[r²SCAN + spin-orbit coupling] PdY [Cmcm, No. 63] (remark: not checked against measurements): Sharvin conductance per unit area through the (111) plane = 0.662 ×10¹⁵ S/m², average Sharvin conductance per unit area over all plane orientations = 0.595 ×10¹⁵ S/m²
[DFT-HSE06] N dangling bond (backed by two Si and one Al) near the interface of Si3N4 on the polar faces of Al0.25Ga0.75N, 1.1 Å into the amorphous Si3N4 from interface 1, the metal face, (0001), of Al0.25Ga0.75N against Si3N4 (remark: one site in one model; the carrier is trapped on other atoms nearby; this method missed its lab check): E(0/-1) − E_V, with E_V of Al0.25Ga0.75N = 1.23 eV
[r²SCAN with HSE06 band edges] hexagonal La2O3, C_O center, 1a Wyckoff site, 6 La + 6 O neighbours at a mean 2.94 Å, growth conditions most favourable to the defect, Δμ_C = -0.39 eV, Δμ_O = -6 eV (remark: not checked against measurements): energy of formation for net charge -2 with the electron chemical potential at the VBM = 9.38 eV, formation energy with the Fermi level at midgap = 2.33 eV
[HSE06 (partly with r²SCAN force constants) + T-matrix and Boltzmann transport] ZnInGaO4 [R3m], Au on Zn's site, ordered model, charge +1, no free-carrier scattering, 1e20 defects/cm³ (remark: the same calculation in r2SCAN missed its lab check on dopants that give free carriers; the real, disordered material conducts heat much less well): ⟨τ_ph-def⁻¹⟩ at 0.5 THz (mass difference only) = 0.021 ns⁻¹, ⟨τ_ph-def⁻¹⟩ at 1 THz (mass difference only) = 0.43 ns⁻¹, ⟨τ_ph-def⁻¹⟩ at 1.5 THz (mass difference only) = 3.8 ns⁻¹, ⟨τ_ph-def⁻¹⟩ at 2 THz (mass difference only) = 46 ns⁻¹, ⟨τ_ph-def⁻¹⟩ at 3 THz (mass difference only) = 39 ns⁻¹, ⟨τ_ph-def⁻¹⟩ at 4 THz (mass difference only) = 47 ns⁻¹
[harmonic transition-state theory on optB88-vdW//rev-vdW-DF2] elementary step CH2CHC* + * → CH2CC* + H* on Al3Ti(110) with Al termination (remark: the same calculation in rev-vdW-DF2 missed its lab check on barriers): base-10 logarithm of the forward reaction rate constant in s⁻¹ at 200 °C = 2.3, base-10 logarithm of the forward reaction rate constant in s⁻¹ at 300 °C = 4.3, base-10 logarithm of the forward reaction rate constant in s⁻¹ at 400 °C = 5.7, log10 of the backward rate constant in site⁻¹ s⁻¹ at 300 °C and unit coverages = 7.4
[PBE0-D3(BJ)//ωB97X-D3(BJ)] gas-phase dissociative electron attachment e⁻ + BCl2(NHtBu) → BCl(NHtBu)⁻ + Cl (remark: not checked against measurements): thermochemical onset at 0 K = 4.54 eV
[r²SCAN+rVV10] otherwise unpassivated Si(001)-(2×1), reaction SiH2* → SiH* + H* (decomposition of an adsorbed fragment; the group's H moves to a surface Si atom that is bonded to its site) bridging neighbouring atoms of two dimers in one row (Si and Ge), lateral cell area of 2.36 nm²: zero-point vibrational energy correction to the barrier height = -0.08 eV
[DFT-PBEsol] tetragonal polymorph of Hf0.5Zr0.5O2 (P42/nmc) with cerium replacing 6.25% of the host cations, in-plane lattice fixed to the polar phase's (111) plane at +1% biaxial strain, most stable orientation of this phase, one Hf15Zr15Ce2O64 special quasirandom structure (remark: the same calculation in r2SCAN+rVV10 missed its lab check; functionals disagree widely): direction-averaged clamped-strain static permittivity = 82.1, clamped out-of-plane static dielectric constant, with the fourfold axis tilted about 55° from the normal = 44.9, smallest eigenvalue of the static ε_r tensor at zero strain change = 20.1, median principal value of the static relative permittivity tensor, constant strain = 62.9, largest eigenvalue of the static dielectric tensor at fixed strain = 163.4
[CCSD(T) with measured sublimation enthalpies] reaction IrH(CO)4(g) + 4 O3(g) → Ir(s) + 4 CO2(g) + 1/2 H2(g) + 4 O2(g): 298 K reaction enthalpy = -15.91 eV
[optB88-vdW//rev-vdW-DF2] reaction MoH2(cyclo[C(CH2CH2)CHCHCHCH])(EtCp)* → MoH2(EtCp)* + cyclo[C(CH2CH2)CHCHCHCH]* on Mo(110) (remark: this method puts whole depositions too far uphill): ΔE_r (each adsorbed species calculated separately) = -0.48 eV
[r²SCAN+rVV10] Pca2_1 Hf0.5Zr0.5O2 (001) slab in vacuum (8 cation layers), spontaneous polarization along c, Hf/Zr/Hf/Zr plane sequence, 2 H2O/26 Å² adsorbed on each face, 1 H⁺/26 Å² shifted from the + face to the − face (remark: not checked against measurements): average bond length d_avg of O coordinated to 3 metal atoms at the surface with negative polarization charge = 2.10 Å, average Bader charge of 3-fold cation-coordinated oxygen at the negatively polarized surface = -1.31 e, average bond length d_avg of O coordinated to 4 metal atoms at the surface with negative polarization charge = 2.19 Å, average Bader charge of 4-fold cation-coordinated oxygen at the negatively polarized surface = -1.34 e, avg. OH–cation bond length (OH bound to 1 cation, negative polar face) = 2.14 Å, Bader charge averaged over OH species bonded to 1 cation at the surface with negative bound charge = -0.69 e
[transition-state theory on rev-vdW-DF2//r²SCAN+rVV10] OH-terminated amorphous Ta2O5 (4.7 OH nm⁻²), MoCl5 adsorbed on a full inhibitor layer of (dimethylamino)trimethylsilane (bound by SiMe3(NMe2) + H* → SiC3H9* + C2H7N; 3.9 per nm²), less one molecule per cell,, 1.27 nm² supercell, gas pressure 10 Pa (remark: not checked against measurements; one patch of a glass that a learned potential made; the slab has a lower form; with estimated vibrations): log₁₀ of the equilibrium fractional surface coverage of the undissociated molecule at 400 °C, reactions excluded = -10.2
[r²SCAN with HSE06 band edges] O2Zr [Pca21, No. 29], P_Zr center (remark: this method missed its lab check on levels): E_ZPL (hole capture, initial charge -1) = 2.97 eV, d_FC (hole capture, initial charge state -1) = 1.24 eV, mean phonon energy ħω for hole capture at q = -1 = 72 meV, S (Huang–Rhys, lower bound) for h⁺ capture at q = -1 = 17.2, classical barrier for nonradiative hole capture in charge state -1 = 0.61 eV, free-to-bound emission linewidth at 300 K (hole capture in charge state -1) = 0.75 eV
[HSE06 on r²SCAN geometries] amorphous Ga2O3, Ga atom (bonded to 6 O at 1.90 to 2.10 Å), defect-free, quenched sample 3 (remark: such values missed their lab check; a learned potential made the glass): ⁷¹Ga NMR quadrupolar coupling parameter C_Q = -14.4 MHz
[ωB97M-V/SMD//B3LYP-D4] the third transition state in the aqueous cleavage of the Si-N bond of Si(NH2)3-N(CH3)SiH3 (a cluster model of SiCN) by H3PO4, 3 further explicit waters, etchant at 1 mol/L, associative path; at this point: 2 H transfers: Wiberg bond index of the Si–N bond to the leaving group = 0.45, partial charge on the central Si from IAO population analysis = 1.73 e, leaving N atom charge (IAO) = -0.79 e
[transition-state theory on HSE06-D3(BJ)//r²SCAN+rVV10] amorphous Al2O3 with 7.2 OH per nm², phenylphosphonic acid adsorbed, 1.11 nm² cell, gas at 10 Pa (remark: not checked against measurements; includes a surface proton's move; one patch of a glass that a learned potential made; the slab has a lower form): log₁₀ of the equilibrium fractional surface coverage of the undissociated molecule at 250 °C, reactions excluded = 0.0
[transition-state theory on r²SCAN+rVV10] Si36F8O68 model of FSG (SiOF) containing 7 atom % F, one HCl molecule, bottleneck in one glass cell, ring composition 11 Si + 11 O, center-to-nearest-atom distance 2.2 Å in the unperturbed host, shortest contact r(H···F) = 2.31 Å (remark: not checked against measurements; the glass is a bond-switching model; may hold only below about 10^5 Pa; uncertain by an order of magnitude or more; a real film may be far more permeable): decimal logarithm of the permeability P (mol m⁻¹ s⁻¹ Pa⁻¹) of that simulation cell in the dilute-gas limit at 25 °C = -25.9
[DFT-PBEsol] rock-salt TaC [Fm-3m], Si on Ta's site (remark: not checked against measurements): V_rel = -3.3 Å³, formation energy sensitivity to equibiaxial tensile strain in the (001) plane, ∂E_form/∂ε = 119 meV/%, ∂E_form/∂ε for [100] uniaxial loading with free lateral relaxation, tensile strain positive = 51 meV/%
[DFT (LDA)] TiO2:Gd (rutile, 2 Gd_Ti + 1 V_O in 12 f.u.), lowest-energy configuration in the search, zero-stress geometry, symmetry P1, a ≤ b along the parent rutile axes (remark: not checked against measurements; the rutile cell is partly reconstructed; the rutile cell can't hold a distortion that may lower it; the cell is polar, so this may be a frozen ferroelectric's response; undoped rutile TiO2 comes out much too soft; includes local shifts around the defects): ionic dipole moment per unit volume from formal charges = 15.6 μC/cm²
[DD-PBE0 on HSE06 geometries] beta-Si3N4 [P63/m], C on N's site, charge 0, spin 1/2, on the N site with 3 Si at a mean 1.73 Å, about C3h symmetry, nucleus: N with 3 Si at 1.74 Å, 2.84 Å from the atom with the most spin, mean of 2 alike: ¹⁴N isotropic hyperfine coupling constant = 7.21 MHz, axial part b of the ¹⁴N hyperfine interaction (A∥ = a_iso + 2b) = 3.49 MHz, ¹⁴N quadrupole coupling constant e²qQ/h = -1.97 MHz, net unpaired spin inside the atomic Voronoi polyhedron = 0.062 electrons
[r²SCAN ΔSCF on r²SCAN+rVV10 geometries] bare W(110), Cl atom (bonded to 3 W of the surface; one of 2 alike) of reacted WCl5 (split into Cl3W (on W) and 2 × Cl (on W)), coverage 0.88 per nm² (remark: its lab check passed, but had no case like this; other products may be lower): Cl 2p3/2 core-level binding energy relative to E_F (calibrated against one experimental peak) = 199.50 eV
[r²SCAN+rVV10] substitutional Al on the Ti site at the 180° domain wall lying in the (100) plane of tetragonal PbTiO3, a and b fixed to the SrTiO3 lattice, q = -1, defect site (0.5, 0.5, 0.5) in the paraelectric reference cell, 65 Å² of wall per defect (remark: not checked against measurements; uncorrected for its images' field, which can attract the wall): defect–wall interaction energy, with attraction counted as positive = 0.121 eV, absolute difference in defect energy between the two domains = 0.001 eV
[rev-vdW-DF2] atomic Ta adsorbed on N-terminated ε-TaN(10-11): net Bader charge of the adsorbate = 0.81 e, ΔΦ_ads at an area of 1.12 nm² per adsorbate = -0.44 eV, highest-frequency harmonic mode of the adsorbate = 183 cm-1
[ωB97M-V//ωB97X-D3(BJ)] breakup of the free negative ion Ni(OH)⁻ into separated Ni and OH⁻ fragments (remark: not checked against measurements; the double hybrid and the other functionals disagree; a ground state's spin is unsure): 0 K dissociation energy = 2.72 eV